Within transition-state theory on HSE06-D3(BJ)//r2SCAN+rVV10, the reaction O-H* + O-TiI3* → (O)2TiI2* + HI (later ligand exchange; following O-H* + TiI4 → O-TiI3* + HI; the grafted Ti is bonded to one O and one OH of the surface) on amorphous SiO$_{2}$ with 4.1×10¹⁴ OH/cm² (1.45 nm² supercell) (remark: r2SCAN+rVV10 missed its lab check on barriers; one patch of a glass that a learned potential made) is found to have a log₁₀ of the first-order rate constant for barrier crossing at 100 °C, in s⁻¹ of 5.9, a log₁₀ of the first-order rate constant for barrier crossing at 200 °C, in s⁻¹ of 7.2, a log₁₀ of the first-order rate constant for barrier crossing at 300 °C, in s⁻¹ of 8.0 and a log₁₀ of the first-order rate constant for barrier crossing at 400 °C, in s⁻¹ of 8.6.